compound & symmetry & case & functional & change in total cell magnetization due to one vacancy [Bohr magnetons] \\
\hline
Si3As & P-3m1 & neutral As vacancy & r2SCAN+rVV10 & 0.00 \\
tetragonal LaVO4 & I41/amd & neutral V vacancy & r2SCAN meta-GGA & 1 \\
Mg2NiIr2Ga & Cmcm & neutral Mg vacancy & r2SCAN meta-GGA & 0.00 \\
Lu2YN3 & Immm & neutral N-site vacancy & r2SCAN meta-GGA & 0.00 \\